A Cl atom (in Cl4Si2; bonded to Si; one of 4 alike) of reacted Si2Cl6 (split into Cl4Si2 (on O) and 2 × Cl (on Hf)) on clean (001) face of HfO₂ in the monoclinic phase (adsorbate coverage of 0.95 per nm²) was studied in HSE06 ΔSCF on r2SCAN+rVV10 geometries (remark: not checked against measurements; the surface is metastable, as it has a lower form; other products may be lower), where its core-level Cl 2p3/2 binding-energy shift (relative to Cl bonded to Si in gaseous Si2Cl6) equals -1.89 eV.

Within r2SCAN ΔSCF on r2SCAN+rVV10 geometries, a Cl atom (bonded to Al of the surface) of reacted SiMe3Cl (split into C3H9Si (on O) and Cl (on Al)) on bare amorphous Al2O3 (coverage 0.90 per nm²) (remark: not checked against measurements; one small patch, and a learned potential made the glass; other products may be lower) is found to have a core-level Cl 2p3/2 binding-energy shift (relative to Cl bonded to Si in gaseous SiMe3Cl) of -0.91 eV, an initial-state part of the Cl 2p3/2 shift (relative to Cl bonded to Si in gaseous SiMe3Cl) of -0.11 eV and a final-state (screening) part of the Cl 2p3/2 shift (relative to Cl bonded to Si in gaseous SiMe3Cl) of -0.80 eV.